{"formula": "Ru2Ni4AlGe5", "sg": "I4/mmm, tetragonal", "xc": "PBEsol", "bulk modulus B0 [GPa]": 186}
{"formula": "Cu2Ga2SeTe3", "sg": "C2", "xc": "PBEsol", "bulk modulus B0 [GPa]": 59}
{"formula": "LiLuTe2", "sg": "R-3m, rhombohedral", "xc": "PET-MAD-S 1.6 (machine-learned potential)", "bulk modulus B0 [GPa]": 36}
{"formula": "InAl5As3Sb3", "sg": "P3m1, trigonal", "xc": "PET-OMAD-S (machine-learned potential)", "bulk modulus B0 [GPa]": 55}
{"formula": "chalcopyrite copper gallium telluride", "xc": "r2SCAN", "bulk modulus B0 [GPa]": 54, "measured": "bulk modulus 44 GPa (chalcopyrite)"}
{"formula": "Ir3Cu", "sg": "P4/mmm, tetragonal", "xc": "HISS", "bulk modulus B0 [GPa]": 309}
{"formula": "Ga6Si5", "sg": "R-3c", "xc": "PBEsol", "bulk modulus B0 [GPa]": 78}
{"formula": "Mg2Mn2SiGe", "sg": "Imma", "xc": "PBEsol", "remark": "not the ground state", "bulk modulus B0 [GPa]": 96}
{"formula": "TiRuAl2", "sg": "P-6m2, hexagonal", "xc": "r2SCAN", "bulk modulus B0 [GPa]": 149}
{"formula": "ordered IrSi1.5Ge0.5", "sg": "Pm, monoclinic", "xc": "PET-OMat-S (machine-learned potential)", "bulk modulus B0 [GPa]": 158}
{"formula": "La2PTe", "sg": "P4/mmm, tetragonal", "xc": "PBEsol", "bulk modulus B0 [GPa]": 71}
{"formula": "ZrPt6Al", "sg": "P4/mmm, tetragonal", "xc": "PBEsol", "bulk modulus B0 [GPa]": 250}
{"formula": "CuSiSbS", "sg": "R3m, rhombohedral", "xc": "r2SCAN", "bulk modulus B0 [GPa]": 70}
{"formula": "Zr4PdAu", "sg": "Cmmm, orthorhombic", "xc": "HSE06", "bulk modulus B0 [GPa]": 128}
{"formula": "Sc6Zn2AlIn3", "sg": "I4mm", "xc": "PBEsol", "bulk modulus B0 [GPa]": 78}
{"formula": "CaAg2Se2", "sg": "P-3m1, trigonal", "xc": "PBEsol", "bulk modulus B0 [GPa]": 61}